Mn13Ge2I24 (P-31c) by r2SCAN+U+rVV10 -> crystallographic density Dx 4.96 g cm⁻³, decomposition energy (negative if stable) 99 meV/atom